First-principles data

Cs2IrKO6 (Fm-3m, cubic), sulfur atom occupying an oxygen lattice site (S(O)), site fraction 1/24; hybrid DFT (HSE06); calculated ε(lowest unoccupied) − ε(highest occupied) 0.529 eV
KCuTe (P-6m2), neutral Cu vacancy, 24-atom cell; HISS; calculated ε(lowest unoccupied) − ε(highest occupied) 0.000 eV
ordered Sc0.5In0.375Al0.125N (Pmm2, orthorhombic), phosphorus atom occupying a nitrogen lattice site (P(N)) (site 3 of 6), site fraction 1/16; DFT (PBEsol); calculated ε(lowest unoccupied) − ε(highest occupied) 0.080 eV
Al5InN6 (P3m1, trigonal), carbon atom occupying a nitrogen lattice site (C(N)) (site 2 of 6), 16.7% C-doped; HSE06+D3(BJ); calculated ε(lowest unoccupied) − ε(highest occupied) 0.000 eV
ClFeO4W (P4/nmm, tetragonal), neutral tungsten vacancy defect (Vac(W)), 28 atoms per supercell; rVV10 (remark: not the ground state); calculated ε(lowest unoccupied) − ε(highest occupied) 0.000 eV
ordered InP0.75As0.125Sb0.125 (Pm, monoclinic), neutral phosphorus vacancy defect (Vac(P)) (site 6 of 6), 32 atoms per supercell; hybrid DFT (HSE06); calculated ε(lowest unoccupied) − ε(highest occupied) 0.000 eV
Cd2S2SeSn (P3m1, trigonal); DFT (r2SCAN); calculated ε(lowest unoccupied) − ε(highest occupied) 0.110 eV
chalcopyrite silver indium disulfide (I-42d, tetragonal), lutetium atom occupying a silver lattice site (Lu(Ag)), 25% Lu-doped; DFT (LDA); calculated ε(lowest unoccupied) − ε(highest occupied) 0.000 eV
InGa4AsSb4 (Cm), neutral As interstitial, 30-atom cell; DFT (PBEsol); calculated ε(lowest unoccupied) − ε(highest occupied) 0.000 eV
CuSiO3 (Pmma); HSE06+D3(BJ) (remark: not the ground state); calculated ε(lowest unoccupied) − ε(highest occupied) 3.805 eV; highest spin moment of any atom 0.777 μB
Al2As7GaIn4 (R3m, rhombohedral), neutral interstitial fluorine atom (F(i)), 42 atoms per supercell; DFT (PBEsol); calculated ε(lowest unoccupied) − ε(highest occupied) 0.000 eV
ordered Mg0.125Cd0.5Hg0.375S (P3m1, trigonal), antimony atom occupying a mercury lattice site (Sb(Hg)) (site 3 of 3), site fraction 1/9; hybrid DFT (HSE06); calculated ε(lowest unoccupied) − ε(highest occupied) 0.000 eV
ordered In0.5Al0.5P0.25Sb0.75 (Pm, monoclinic), neutral indium vacancy defect (Vac(In)) (next to 1 P and 3 Sb), 32 atoms per supercell; hybrid DFT (HSE06); calculated ε(lowest unoccupied) − ε(highest occupied) 0.000 eV
La5Rh2Bi (Fmmm), neutral Bi interstitial, 32-atom cell; DFT (r2SCAN); calculated ε(lowest unoccupied) − ε(highest occupied) 0.000 eV
β-bismuth orthotantalate, lanthanum atom occupying a tantalum lattice site (La(Ta)) (site 1 of 2), site fraction 1/4; DD-RSH-CAM; calculated ε(lowest unoccupied) − ε(highest occupied) 2.914 eV
half-Heusler LuPtSb, cobalt atom occupying a platinum lattice site (Co(Pt)), site fraction 1/8; DFT (LDA); calculated ε(lowest unoccupied) − ε(highest occupied) 0.000 eV
As5Ga6InSb2 (Imm2, orthorhombic), neutral gallium vacancy defect (Vac(Ga)) (site 5 of 6), 28 atoms per supercell; DFT (LDA); calculated ε(lowest unoccupied) − ε(highest occupied) 0.000 eV
O1-nickel(IV) oxide (P-3m1, trigonal), zinc atom occupying a nickel lattice site (Zn(Ni)), 5.56% Zn-doped; HSE06+D3(BJ); calculated ε(lowest unoccupied) − ε(highest occupied) 1.101 eV; net spin magnetisation per cell 2 μB; highest spin moment of any atom 0.323 μB
Ba2LaO6Ru (P-1, triclinic), neutral oxygen vacancy defect (Vac(O)) (site 2 of 3), 30 atoms per supercell; hybrid DFT (HSE06) (remark: not the ground state); calculated ε(lowest unoccupied) − ε(highest occupied) 0.459 eV; net spin magnetisation per cell 7 μB; highest spin moment of any atom 1.853 μB
GaAl3Sb4 (Amm2), neutral Sb interstitial, 32-atom cell; hybrid DFT (HSE06); calculated ε(lowest unoccupied) − ε(highest occupied) 0.000 eV
post-perovskite magnesium metagermanate, cobalt atom occupying a germanium lattice site (Co(Ge)), site fraction 1/6; DFT (PBEsol); calculated ε(lowest unoccupied) − ε(highest occupied) 0.078 eV
2H-WSe2 (P63/mmc), Ir substituting for W, 1 in 8; GFN1-xTB (tight binding); calculated ε(lowest unoccupied) − ε(highest occupied) 0.000 eV
In4NP3 (Amm2, orthorhombic), ruthenium atom occupying an indium lattice site (Ru(In)) (next to 4 P), site fraction 1/16; r2SCAN+D3(BJ); calculated ε(lowest unoccupied) − ε(highest occupied) 0.000 eV
Ca3OSi (Imma, orthorhombic), platinum atom occupying a calcium lattice site (Pt(Ca)) (11-fold site), site fraction 1/18; vdW-DF3-opt2; calculated ε(lowest unoccupied) − ε(highest occupied) 0.000 eV
Li2NaSb (Fm-3m, cubic), neutral antimony vacancy defect (Vac(Sb)), 32 atoms per supercell; hybrid DFT (HSE06); calculated ε(lowest unoccupied) − ε(highest occupied) 0.000 eV; highest spin moment of any atom 0.015 μB
Ga2Mg3N8Si3 (P-4, tetragonal), neutral magnesium vacancy defect (Vac(Mg)) (site 2 of 2), 32 atoms per supercell; B3PW91; calculated ε(lowest unoccupied) − ε(highest occupied) 1.796 eV; net spin magnetisation per cell 2 μB; highest spin moment of any atom 0.342 μB
O6Sc2VZn (P1, triclinic); hybrid DFT (HSE06); calculated ε(lowest unoccupied) − ε(highest occupied) 2.856 eV; highest spin moment of any atom 0.803 μB
CdZn3Se4 (Cm), Cu substituting for Cd, 1 in 4; hybrid DFT (HSE06); calculated ε(lowest unoccupied) − ε(highest occupied) 0.000 eV
MgPb3S2Se2 (Pmm2, orthorhombic), neutral sulfur vacancy defect (Vac(S)) (next to 6 Pb), 32 atoms per supercell; hybrid DFT (HSE06); calculated ε(lowest unoccupied) − ε(highest occupied) 0.000 eV
stannite-type Cu2GeTe4Zn, platinum atom occupying a copper lattice site (Pt(Cu)), site fraction 1/10; DFT (LDA); calculated ε(lowest unoccupied) − ε(highest occupied) 0.000 eV
ordered In0.375Ga0.125Al0.5P (P3m1, trigonal), neutral phosphorus vacancy defect (Vac(P)) (site 3 of 8), 48 atoms per supercell; hybrid DFT (HSE06); calculated ε(lowest unoccupied) − ε(highest occupied) 0.000 eV; highest spin moment of any atom 0.101 μB
Tl2Cu2SnSe4 (Fmm2); WC; calculated ε(lowest unoccupied) − ε(highest occupied) 0.065 eV